Simulation summary

PBEsol gives orthorhombic Ba2CoNiN2 (space group No. 47) a density of 6.485 g/cm³, a mean distance to the nearest neighbour of 2.106 Å, a lattice constant a of 3.555 Å, a lattice constant b of 3.562 Å, a lattice constant c of 8.498 Å and a mean distance from the Ni site to its 2 nearest neighbours of 1.781 Å. r2SCAN gives hexagonal Ba2SrCl6 (space group No. 189) a density of 3.807 g/cm³, a mean distance to the nearest neighbour of 3.107 Å, a lattice constant a of 8.036 Å, a lattice constant c of 4.485 Å and a mean distance from the Cl site to its first shell of neighbours of 3.430 Å.